Simulation summary

GGA-PBEsol run on Hf₃MoN₄ [Cmmm] finished: minimum optical phonon frequency ω_min at the Γ point (imaginary modes negative) = -37.21 cm-1
GGA-PBE run on ordered Mg₀.₅Cd₀.₅S₀.₅Te₀.₅ [R3m], -0.5% (11-20) biaxial strain finished: minimum optical phonon frequency ω_min at the Γ point (imaginary modes negative) = 51.65 cm-1